DFT results

We ran r2SCAN+rVV10 on Cs2HgSnO4 (I-4, no. 82) and found that its net magnetization is 0.00 μB/atom.

When Si3ON3H (Pm, no. 6) is calculated with DFT (r2SCAN), the net magnetization is 0.00 μB/atom.

We ran DFT (r2SCAN) on Cu2VO4 (I4_1/amd, no. 141) and found that its net magnetization is 0.14 μB/atom.

When InOsO4 (I4_1md, no. 109) is calculated with DFT (r2SCAN), the net magnetization is 0.00 μB/atom.

When Sr5La2Mn2O10 (Pm, no. 6) is calculated with r2SCAN+U, the net magnetization is 0.00 μB/atom.

We ran r2SCAN+U on Na2VF4 (Pbam, no. 55) and found that its net magnetization is 0.00 μB/atom.

When Mg3Pd4Pt2Cu3 (P-4m2, no. 115) is calculated with DFT (r2SCAN), the net magnetization is 0.00 μB/atom.

When BaCaZnP2 (Cmc2_1, no. 36) is calculated with LAK, the net magnetization is 0.00 μB/atom.

When LiNiSn (Cmcm) is calculated with DFT (r2SCAN), the net magnetization is 0.00 μB/atom.

When InGe2I4Cl (Fmm2) is calculated with r2SCAN+rVV10, the net magnetization is 0.00 μB/atom.

We ran DFT (PBE) on Sr2CrNbO6 (Fm-3m) and found that its net magnetization is 0.00 μB/atom.

We ran r2SCAN+U on norbergite-type Fe3BO6 and found that its net magnetization is 0.00 μB/atom.